According to DFT-r2SCAN, the (100) surface of ScNbSi [P4/nmm] (7.7 Å film) has a surface energy γ of 2.04 J/m2. According to PBEsol+SOC, UFe2Si2 [I4/mmm] has a density of states within about 0.2 eV of the Fermi energy of 1.073 states/eV per atom, a highest spin moment of any atom of 0.131 μB and a largest orbital moment magnitude on any atom of 0.155 μB. At the DFT (LDA) level, a (101) slab of K2RuCl4Br2 [I4/mmm] (11.4 Å thick film) shows a total magnetic moment per atom of 0.22 Bohr magnetons per atom. According to r²SCAN+D3(BJ)-ATM, ScAgP2Se6 [P-31c] has a calculated Eg of 1.77 eV.